- otherwise hydrogen-terminated diamond (111), reaction Br* + H* → HBr(g) (recombinative desorption) at two neighbouring top atoms (C-Br and C-H), 0.88 nm² surface cell: r2SCAN+rVV10 (remark: a structure isn't fully relaxed) ΔZPE (reactants → separated products) -0.21 eV
- amorphous Si3N4 with 4.3 NH2 and 4.3 NH per nm², etch step (*N)3Si(NH2) + HF(g) + HF(g) → (*N)3SiF + HF(g) + NH3(g) (HF replacing NH2, with a second HF as the proton's relay), at the Si that starts bonded to N at 1.72, N at 1.75, N at 1.77 and N at 1.77 Å, whose 1.72 Å bond breaks, 1.16 nm² cell: r2SCAN+rVV10 (remark: its edge-sharing tetrahedra may be unusually reactive; one patch of a glass that a learned potential made; one site of one small amorphous model; the surface is metastable, as it has a lower form) vibrational zero-point energy of the separated products relative to that of the separated reactants 0.04 eV
- bare monoclinic ZrO2(001), etch step SF4(g) → 2 F (each on 2 Zr) + SF2 (on 1 O), with the surface's Zr-O parted (SF4 breaking its S-F bond), 1.07 nm² cell: r2SCAN+rVV10 (remark: the surface is metastable, as it has a lower form) zero-point energy correction to the reaction energy, from separated reactants to product 0.04 eV
- a-Ga2O3, reaction Ga-O + H2 → Ga-H + H-O of one molecule with one Ga-O bond, attack at Ga 4-fold coordinated by O, leaving O 2-fold coordinated by Ga with a 140° bond angle, one 1.78 Å bond chosen for low TS and product energies: r2SCAN+rVV10 (remark: a learned potential made the glass; other bonds change too; reducing the cations instead may be far more favourable; the attacked bond doesn't fully break) ZPE correction to the reaction energy (from the gas-phase molecule and pristine glass) 0.24 eV
- a-HfSiO4, reaction Si-O + H2S → Si-SH + H-O of one molecule with one Si-O bond, one typical bond, r(Si–O) = 1.65 Å, CN(attacked Si) = 4 O, CN(leaving O) = 1 Si + 2 Hf, θ at O = 95°, 127° relative to the bond: r2SCAN+rVV10 (remark: a learned potential made the glass; other bonds change too; the molecule splits at another bond first) ZPE correction to the reaction energy (from the gas-phase molecule and pristine glass) 0.16 eV
- 4H-SiC(0001), with one H on each top Si atom, etch step (*C)3Si• + SF4(g) → (*C)3SiF + SF3(g) (the dangling bond taking F from SF4), 0.98 nm² cell: r2SCAN+rVV10 (remark: a structure isn't fully relaxed; on the hexagonally stacked one of this polytype's two terraces) vibrational zero-point energy of the separated products relative to that of the separated reactants -0.03 eV
- amorphous SiOCN network in which 11% of the atoms are hydrogen (simulation cell Si40O40N18C10H14), reaction Si-C + HCl → Si-Cl + H-C of one molecule with one Si-C bond, scission of one typical 2.02 Å bond, first shell of attacked Si: 2 O + 2 C, of departing C: 4 Si, Si–C–Si angles involving this bond 100°, 110° and 122°: r2SCAN+rVV10 (remark: the glass is a bond-switching model; other bonds change too) ZPE correction to the reaction energy (from the gas-phase molecule and pristine glass) 0.16 eV
- fluorinated α-Al2O3 (0001) surface with an F coverage of 15.3 nm⁻², ligand transfer F* + Al(CH3)3 → CH3* + AlF(CH3)2, which hands CH3 to a top Al atom (originally bonded to 3 O and 3 F; already with 2 CH3 in place of as many F), surface unit cell of 1.37 nm²: r2SCAN+rVV10 (remark: a surface atom is also pulled from its site; other bonds change too) difference in zero-point vibrational energy between the separated products and the separated reactants -0.01 eV
- bare β-Mo2N(001), etch step *NH + HCl(g) → Cl (on 2 Mo) + *NH-H (HCl splitting its H-Cl bond; once the site has reacted with 1 HCl), 1.44 nm² cell: r2SCAN+rVV10 (remark: r2SCAN+rVV10's magnetism here may be an artefact; the surface is metastable, as it has a lower form) zero-point energy correction to the reaction energy, from separated reactants to product 0.18 eV